Calculated properties

formula  space group  case  theory  remark  principal ⁸⁹Y hyperfine value (smallest in size) [MHz]  principal ⁸⁹Y hyperfine value (middle in size) [MHz]  principal ⁸⁹Y hyperfine value (largest in size) [MHz]
monoclinic ZrO2  P21/c, #14  Y replacing Zr paired with F replacing O, charge +1, spin 1/2, on the O site with 3 Zr at a mean 2.09 Å, about C1 symmetry, nucleus: Y with 6 O at 2.17 to 2.40 Å and 1 F at 2.23 Å, part of the defect, 2.4 Å from the atom with the most spin  HSE06  the isotropic part lacks core polarization  0.37  2.53  2.64